First-principles data

P_Ti substitutional defect in amorphous Ti$_{47}$N$_{33}$O$_{20}$, average over sites by DFT (r2SCAN) (remark: not checked against measurements; a learned potential made the glass; sites were chosen for an easy hop of the host's atom) → E$_{m}$ (hop into adjacent Ti vacancy) 0.96 eV
the reaction CHOH* → COH* + H* on Si/Ti-terminated C54-TiSi2(131) (axes a < b < c) by rev-vdW-DF2 (remark: this method missed its lab check) → activation energy from the adsorbed reactant 0.86 eV
amorphous As2Se3, reaction As-Se + NH3 → As-NH2 + H-Se of one molecule with one As-Se bond, mean over 3 typical bonds by rev-vdW-DF2 on r2SCAN+rVV10 geometries (remark: the same calculation in r2SCAN+rVV10 missed its lab check on reaction energies; a learned potential made the glass; at some sites the attacked bond doesn't fully break) → product-state energy with the free molecule plus empty glass as the zero of energy (negative = more stable) 1.16 eV
reaction Cu(hfac)(vtms)(g) + 1/2 SiH4(g) → Cu(s) + 1/2 SiH3OC(CF3)(CHC(CF3)(O))(g) + 1/2 Hhfac(g) + vtms(g), Hhfac: hexafluoroacetylacetone (enol), hfac: hexafluoroacetylacetonate, vtms: vinyltrimethylsilane, SiC5H12 by RPBE//rev-vdW-DF2 (remark: this method missed its lab check, putting depositions too far uphill) → electronic energy of reaction -0.12 eV, ΔG$_{rxn}$ (200 °C, each gas at 1 bar) -0.64 eV, ΔG$_{rxn}$ (300 °C, each gas at 1 bar) -0.75 eV, ΔG$_{rxn}$ (400 °C, each gas at 1 bar) -0.86 eV
polar Pca2₁ phase of Hf$_{0.5}$Zr$_{0.5}$O$_{2}$ with 6.25 cat.% Er and compensating vacancies on 1.56% of O sites, lattice-matched to the polar phase's (111) plane under -2% biaxial strain, own minimum-energy orientation, cation disorder from a single Hf$_{15}$Zr$_{15}$Er$_{2}$O$_{63}$ SQS by r2SCAN+rVV10 (remark: not checked against measurements) → minimum pseudocubic lattice parameter 5.032 Å, intermediate axis length of the pseudocubic unit cell 5.060 Å, longest pseudocubic lattice constant 5.210 Å
initially clean Ge(100)-p(2×2) (asymmetric dimers) with 1.6 F/nm² added, recoil ejection of GeF from the surface, T = 0 K, supercell area 1.28 nm², outward normal recoil of the whole GeF species, with its Ge atom 1.68 Å deeper than the topmost atom and 3 Ge–Ge bonds to the surface by PBEsol on r2SCAN geometries (remark: the same calculation in r2SCAN missed its lab check on differences between elements' cohesive energies) → rigid separation energy of neutral GeF from the surface (no atoms relaxed) 4.42 eV
wurtzite GaN in P63mc, Zn on Ga's site next to Zn on Ga's site, charge -1, spin 1/2, about Cs symmetry, nucleus: N with 3 Ga at 1.92 to 1.93 Å and 1 Zn at 2.02 Å, 3.21 Å from the atom with the most spin, mean of 2 alike by DD-PBE0 on HSE06 geometries → a$_{iso}$(¹⁴N) 8.32 MHz, nitrogen-14 anisotropic hyperfine parameter (A∥ − a)/2 5.46 MHz, spin density integrated over the atom's Voronoi cell 0.105 electrons
Al$_{0.25}$Ga$_{0.75}$N/SiO$_{2}$ heterostructure formed on the polar surfaces of Al$_{0.25}$Ga$_{0.75}$N, Ga atom (bonded to 1 H at 1.88 Å and 4 N at 1.97 to 2.02 Å; bonded to the added H; 3.9 Å into the Al0.25Ga0.75N from the interface at the N face (000-1) of Al0.25Ga0.75N) at interstitial H (charge -1; 4.5 Å into the Al0.25Ga0.75N from the interface at the N face (000-1) of Al0.25Ga0.75N) in a stack by r2SCAN ΔSCF on HSE06 geometries (remark: atoms' shifts narrowly missed their lab check; one small model of the interface) → Ga 2p core-level shift relative to the mean binding energy inside defect-free Al$_{0.25}$Ga$_{0.75}$N -0.60 eV
amorphous HfO$_{2}$ surface with OH at an areal density of 6.7 nm⁻², surface Hf atom (bonded to 6 O, and to N of the adsorbate; 3.2 Å below the adsorbate-free surface's top heavy atom) beside intact adsorbed MeNH2, adsorbed at an areal density of 0.84/nm² by PBEsol ΔSCF on r2SCAN+rVV10 geometries (remark: its lab check passed, but had no case like this; one small patch, and a learned potential made the glass; its calibration, in a metal, may not carry over; less sure for a transition metal in a compound) → binding energy E$_{b}$ of the hafnium 4f7/2 level with respect to the vacuum level of the surface without adsorbates (calibrated to one measured line) 20.38 eV
hydrogen interstitial defect in a-In-Y-O, In/Y = 5/1 by DD-PBE0 (remark: a learned potential made the glass; not checked against measurements; leaves out levels buried in the valence band; some of its traps are shallow in r2SCAN, and may ionise in a larger cell) → standard deviation of the occupied single-particle (Kohn-Sham) defect level across sites, hydroxyl beside two trapped electrons, q = -1 0.33 eV
zincblende InAs, La substitutional on In, neutral point defects, number density 1·10²⁰ cm⁻³ by PBEsol (partly with r2SCAN force constants) + T-matrix and Boltzmann transport (remark: the same calculation in r2SCAN missed its lab check; from a small supercell, whose images affect the defect strongly; the host's gap nearly or wholly closes in this functional) → avg. phonon-defect relaxation rate 1/τ$_{def}$ (f = 0.5 THz) 2.1 ns⁻¹, avg. phonon-defect relaxation rate 1/τ$_{def}$ (f = 1 THz) 87 ns⁻¹, avg. phonon-defect relaxation rate 1/τ$_{def}$ (f = 1.5 THz) 61 ns⁻¹, avg. phonon-defect relaxation rate 1/τ$_{def}$ (f = 2 THz) 43 ns⁻¹
clean (110) surface of InP, recoil ejection of In from the surface, PKA: In with 3 In–P bonds to the surface, depth from topmost atom: 0.64 Å, direction: outward normal, cell: 1.47 nm², temperature: 0 K by RPBE on r2SCAN geometries (remark: not checked against measurements) → unrelaxed removal energy of neutral In (all atoms fixed) 5.15 eV
cubic Zn$_{4}$SeS$_{3}$ in P$\bar{4}$3m, Au substitutional on Zn, alloy with ordered site occupancies by r2SCAN with HSE06 band edges (remark: this method missed its lab check) → highest stable defect charge state 1 e, lowest thermodynamically stable charge state -1 e
zincblende AlAs, vacancy–C complex (V$_\text{As}$–C$_\text{As}$), charge +2, Cs symmetry, local vibrational mode: the 2nd highest of 8 by RPBE at r2SCAN's lattice (remark: the structure may be metastable in r2SCAN) → harmonic frequency calculated in the 64-atom host supercell with one k-point 631 cm⁻¹
one P atom on free-standing monolayer 1H-WSe$_{2}$ with a double Se vacancy spanning both faces at minimum separation by RPBE-D3(0) on r2SCAN+rVV10 geometries (remark: barely checked against measurements) → adsorption energy at the most favorable site (isolated-atom reference, positive if exothermic) 4.32 eV, energy of the deepest site relative to adsorption on the pristine sheet -3.78 eV
fluorinated rutile SnO2(110), with 9.3 F per nm², top Sn atom (originally bonded to 5 O and 1 F) carrying 3 dmae (the surface has 3 F fewer; dmae = 2-dimethylaminoethoxide), 1.29 nm² cell by r2SCAN+rVV10 (remark: a state may be metastable; crowded by its periodic images; sensitive to the slab's thickness) → atoms-in-molecules (AIM) Bader charge of Sn 2.41 e, total Bader charge of the ligands -1.37 e, outward movement of the Sn atom 2.81 Å, shortest Sn–surface bond length 2.14 Å, number of remaining Sn–surface bonds 1
amorphous ternary oxide containing indium and gallium in a mole ratio of 1 to 1, Ga atom (bonded to 4 O; 2.94 Å from the defect) at an O vacancy holding one H (charge +1; as H on metal; the missing O was bonded to 3 Ga; nearest metals Ga at 1.7 Å, Ga at 2.0 Å, Ga at 2.3 Å, Ga at 3.3 Å and In at 3.5 Å) by HSE06 on r2SCAN geometries (remark: such values missed their lab check; a learned potential made the glass; the sign means little, as η is near 1) → quadrupole interaction constant C_Q of the ⁷¹Ga nucleus -14.3 MHz
4H-SiC, complex of a vanadium substitutional on Si and a S substitutional on C, 4H polytype, charge +1, spin 1, on the quasi-cubic site of C and the quasi-cubic site of Si, about C3v symmetry, nucleus: C with 4 Si at 1.93 to 1.95 Å and 1 V at 2.48 Å, 2.48 Å from the atom with the most spin by r2SCAN on HSE06 geometries (remark: in a test radical the isotropic part was over 25% off the all-electron value) → ¹³C Fermi contact term a -0.49 MHz, dipolar part of the ¹³C hyperfine interaction, (A∥ − A$_{iso}$)/2 0.31 MHz
Si2H6 adsorbed on Ru(10-15) precovered with 5.9 Si per nm², 1.35 nm² cell by rev-vdW-DF2 (remark: an adsorbate has partly split; an adsorbed state may be short-lived; it may split as it lands) → total net Bader charge summed over the adsorbate atoms 0.31 e, work function shift upon adsorption -0.03 eV, highest adsorbate normal-mode frequency (harmonic approximation) 2119 cm⁻¹
Pca2₁ ZrO$_{2}$ with 6.25% Al on cation sites and compensating vacancies on 1.56% of O sites, dopants filling adjacent cation planes perpendicular to the b axis in turn, uniform P → −P switching, O through the cation planes via Pbcm, unstressed Zr$_{30}$Al$_{2}$O$_{63}$ cell by DFT (r2SCAN) (remark: not checked against measurements) → ΔE$_{sw}$ (switching barrier) 155.6 meV per formula unit, E$_{reversed}$ − E$_{initial}$ (dopants fixed in place) 0.1 meV per formula unit, spontaneous polarisation along c, taken as half the switched charge 76.7 μC/cm²
H/Si(111) (1 ML, one H on each top Si), Cl atom (in ClOS; bonded to S) of reacted SOCl2 (split into ClOS (on Si) and Cl (on Si)), adsorbed at an areal density of 0.87/nm² by r2SCAN ΔSCF on r2SCAN+rVV10 geometries (remark: its lab check passed, but had no case like this; other products may be lower; less sure, as electrons probably drifted into a level that the hole pulls down) → binding energy E$_{b}$ of the chlorine 2p3/2 level with respect to the vacuum level of the surface without adsorbates (calibrated to one measured line) 204.60 eV
substitutional W on Ni sites at the Σ11 (113)[1$\bar{1}$0] symmetric tilt grain boundary of fluorite-type NiSi$_{2}$, areal solute density 1/0.72 nm⁻² by DFT (r2SCAN) (remark: not checked against measurements; the cut leaves faces that lie above the crystal's plain ones) → free-surface minus interface segregation energy per solute atom (Rice-Wang, negative = embrittling), with the solute at its as-cleaved surface site 1.27 eV, ΔW$_{sep}$ (solute at its as-cleaved surface site) 0.28 J/m², surface segregation energy from a substitutional site in bulk NiSi$_{2}$, solute left at its as-cleaved site (negative if bound) 0.54 eV
clean (110) surface of tungsten, band of the Mo-O stretch of O bonded to Mo and two W (mixed with the symmetric W-O stretch of O bonded to Mo and two W; one mode per cell) at the reacting site before the step MoO2Cl* → MoO2* + Cl* (earlier: MoO2Cl2 dissociates at its bond to Cl), 1.1 nm² surface cell by rev-vdW-DF2 (remark: such values missed their lab check in r2SCAN+rVV10; other bonds also changed, which the equation doesn't show) → harmonic vibrational frequency 526 cm⁻¹
cubic C in Fd$\bar{3}$m, interstitial lithium atom at a 30° Shockley partial dislocation, Burgers vector 1/6⟨112⟩, line along ⟨110⟩, glide plane (111), core structure: glide set, with its core atoms paired along the line, one defect per 10.1 Å of line by DFT (r2SCAN) (remark: this method missed its lab check in Si) → defect–dislocation binding energy at E$_{F}$ = E$_{V}$ + 0.07 eV, positive for attraction 2.80 eV, defect–dislocation binding energy at E$_{F}$ = E$_{V}$ + 4.16 eV, positive for attraction 5.01 eV
a-InGaZnO$_{4}$, O atom (neighbours Zn at 1.89 Å (which has 4 O), Zn at 1.94 Å (3 O), In at 2.05 Å (4 O), Zn at 2.33 Å (5 O); 3.89 Å from the defect) at an O vacancy with one H 2.7 Å away (charge -1; as H on metal; the missing O was bonded to 1 In and 3 Zn; the metals nearest to the vacant site are In at 1.4 Å, Zn at 2.2 Å, Zn at 2.4 Å, Zn at 3.0 Å and In at 3.2 Å) by LAK ΔSCF on r2SCAN geometries (remark: not checked against measurements; a learned potential made the glass; metals trap two of the electrons, and in HSE06 such forms are almost never as stable as charge +1; includes a lasting rearrangement of the glass; without the cell's charged background, about 0.2 eV higher per unit of positive charge) → O 1s binding energy relative to the average for oxygen in the defect-free film -0.86 eV
cubic TiN in Fm$\bar{3}$m, Ir substitutional on N by PBEsol on r2SCAN geometries (remark: not checked against measurements) → Ir impurity formation energy, referenced to bulk Ir and N$_{2}$ 7.97 eV
F-terminated α-Al$_{2}$O$_{3}$(0001) (15.3 F/nm²), reaction Al* + 3 F* + N2H4(g) → Al vacancy + AlF3(N2H4)(g) at a top Al atom (originally bonded to 3 O and 3 F), 1.37 nm² supercell by rev-vdW-DF2//r2SCAN+rVV10 (remark: not checked against measurements) → overall ΔE per removed atom 2.29 eV
a-Ga$_{2}$O$_{3}$, Ga atom (bonded to 4 O; 3.48 Å from the defect) at an O vacancy holding two H (charge +2; as one H on metal and a hydroxyl; the missing O was bonded to 3 Ga; nearest metals Ga at 1.8 Å, Ga at 1.9 Å, Ga at 2.3 Å, Ga at 3.0 Å and Ga at 3.7 Å) by LAK on r2SCAN geometries (remark: such values missed their lab check; a learned potential made the glass) → quadrupole interaction constant C_Q of the ⁷¹Ga nucleus -21.4 MHz
dissociation of adsorbed CH$_{3}$CH$_{2}$CH into CH$_{3}$CH$_{2}$C* and H* on Al-terminated Ni$_{2}$Al$_{3}$(10$\bar{1}$1) by harmonic transition-state theory on r2SCAN+rVV10//rev-vdW-DF2 (remark: the same calculation in rev-vdW-DF2 missed its lab check on barriers) → log10(k$_{f}$/s⁻¹) at 200 °C 1.0, log10(k$_{f}$/s⁻¹) at 300 °C 3.2, log10(k$_{f}$/s⁻¹) at 400 °C 4.7, log10(k$_{rev}$/s⁻¹) at 300 °C, per site at unit coverages -3.2
a shorted capacitor of wurtzite AlN (0001) between Pt(111) electrodes, 8 cation planes thick, fcc Pt strained to fit the film, abrupt single-domain model, with 1/3 H added for each outermost cation at its top interface, polarized toward the top interface by r2SCAN+rVV10 (remark: not checked against measurements; an electrode reconstructed) → ratio of the out-of-plane polarization in the middle of the film to that of the bulk 100 %
reconstructed clean β-Si$_{3}$N$_{4}$(0001) surface after adsorption of 18.7 H/nm², 1.50 nm² supercell by rev-vdW-DF2//r2SCAN+rVV10 (remark: a rebuilt layer, which a real surface needn't reach) → change in vacuum level on surface modification, aligned to the potential in the slab interior -1.27 eV
F-covered HfN(100) at a coverage of 19.6 F atoms/nm², starting from the clean surface, reaction F(g) → F(surface), 0.81 nm² supercell by RPBE//r2SCAN+rVV10 (remark: not checked against measurements; a rebuilt layer, which a real surface needn't reach; the slab may be too thin) → ΔE$_{r}$ averaged over coverage from 0 to this value -5.38 eV